First-principles data

NbMoRuCo (Pmmm) (+2.4% biaxial strain in the (001) plane, other dimensions held) was studied in PBEsol, where its near-Fermi-level density of states (DOS, window half-width ≈ 0.2 eV) equals 1.202 states/eV per atom, its Fermi-surface average of v_F equals 4.035 10⁵ m/s and its mean biaxial stress (tension positive) equals 12.14 GPa. Mn2PtNi (Cmmm) was studied in PBEsol, where its theoretical bandgap equals 0.00 eV.